{"formula": "monoclinic HfO2", "sg": "P21/c", "case": "Sr on Hf's site next to interstitial Li, charge 0, spin 1/2, about C1 symmetry, nucleus: O with 1 Li at 2.01 Å, 2 Hf at 2.02 to 2.10 Å, 1 O at 2.11 Å and 1 Sr at 2.46 Å, 2.11 Å from the atom with the most spin", "xc": "HSE06", "remark": "this charge is never the stable one", "¹⁷O A_iso [MHz]": -58.7, "anisotropic ¹⁷O hyperfine coupling constant b (A∥ = a + 2b) [MHz]": -71.6, "e²qQ/h for ¹⁷O [MHz]": -6.46, "EFG asymmetry (V_xx − V_yy)/V_zz": 0.26, "spin density integrated over the atom's Voronoi cell [electrons]": 0.431, "integrated s spin density inside the atomic PAW sphere [electrons]": 0.010}
{"formula": "substrate-free ZrO2 film 8 cation layers thick, cut parallel to the (112) plane of the tetragonal P42/nmc crystal", "case": "top and bottom surfaces each with 2 H2O added per 37 Å², Miller indices of the 3.6 × 3.6 × 5.2 Å cell", "xc": "r²SCAN on r²SCAN+rVV10 geometries", "remark": "the same calculation in r2SCAN+rVV10 missed its lab check; the bare film is only metastable; it may have no barrier to the lower form; only metastable", "ΔE per adsorbed H2O with respect to the clean film (negative when adsorption is favored) [eV]": -1.803}
{"formula": "reaction Co(Me-amd)2* + H* → Co(Me-amd)* + HMe-amd* on Co/Si-terminated CoSi(100) precovered with 10.2 H per nm²", "case": "1.56 nm² cell, HMe-amd: N,N'-dimethylacetamidine, Me-amd: N,N'-dimethylacetamidinate", "xc": "r²SCAN+rVV10//rev-vdW-DF2", "remark": "the same calculation in rev-vdW-DF2 missed its lab check on clean surfaces' barriers; the energy of spin polarization is rev-vdW-DF2's; the clean surface was searched harder than the layer; DFT didn't follow the whole path; the slab's lower magnetic state isn't used; the clean surface's cell may differ in width; it binds differently on the clean surface", "change in transition-state energy from the clean surface, with both energies relative to the gas [eV]": 1.97}
{"formula": "decomposition of chemisorbed or physisorbed CH2CH to surface-bound CH2C and H on Si/Ti-terminated Ti5Si3(0001)", "xc": "harmonic transition-state theory on r²SCAN+rVV10//rev-vdW-DF2", "remark": "the same calculation in rev-vdW-DF2 missed its lab check on barriers; run without spin, with rev-vdW-DF2's change with spin added; the program warned about an electronic state; an adsorbed atom has sunk below the surface", "log10 of the reverse rate coefficient in s⁻¹ per surface site at 300 °C, for unit coverages of the reacting species": -2.8}
{"formula": "InP", "sg": "No. 216", "case": "Ge substituting for In at the In core of a 90° Shockley partial, Burgers vector 1/6⟨112⟩, line along ⟨110⟩, glide plane (111), core structure: glide set, with the double-period reconstruction, one defect per 16.7 Å of line", "xc": "r²SCAN", "nearest-neighbor distance of Ge at the dislocation core, charge state +1 [angstrom]": 2.37, "Loewdin partial charge of the germanium atom at the dislocation core, for overall defect charge +1 [e]": 0.15, "distance of the lowest-energy site from the dislocation core centre, charge state +1 [angstrom]": 3.0, "excess Voronoi volume, in the undecorated dislocation core, of the lowest-energy site for defect charge +1 [%]": 8.8}
{"formula": "interstitial H near the SiO2/Si0.75Ge0.25(110) interface, with the Si0.75Ge0.25 strained to Si", "case": "4.3 Å into the amorphous SiO2 from interface 1, bonded to 1 Si at charge +1, bonded to 1 Si at charge -1, Fermi level at the VBM of Si0.75Ge0.25, against H2 molecules", "xc": "HISS", "remark": "one site in one model; not checked against measurements", "ΔE_f, charge state 0 [eV]": 2.31}
{"formula": "hydroxylated α-Al2O3(0001), with 15.3 bridging OH per nm²", "case": "band of the antisymmetric C-H stretch of CH3 bonded to Si (6 modes per cell) at the reacting site before the step O-SiMe3* + Al2Me6 → O-Al2Me5* + SiMe4 (earlier: SiMe3(NMe2) binds at O-H and loses NMe2 as HNMe2), 1.4 nm² cell", "xc": "r²SCAN+rVV10", "remark": "such values missed their lab check in r2SCAN+rVV10", "lowest harmonic frequency in the band [1/cm]": 3071, "ω_harm (highest mode of the band) [1/cm]": 3098}
{"formula": "inward diffusion of P at the Si-terminated hexagonal MoSi2(10-11) surface", "case": "1.4 P atoms/nm², from its most stable site on the surface to that up to 2.15 Å deep", "xc": "r²SCAN+rVV10 + harmonic transition-state theory on rescaled rev-vdW-DF2 geometries and vibrations", "remark": "not checked against measurements; the saddle leads to a state with a displaced host atom", "base-10 logarithm of the rate constant in s⁻¹ at 200 °C": -39.1, "base-10 logarithm of the rate constant in s⁻¹ at 300 °C": -30.1, "base-10 logarithm of the rate constant in s⁻¹ at 400 °C": -23.8}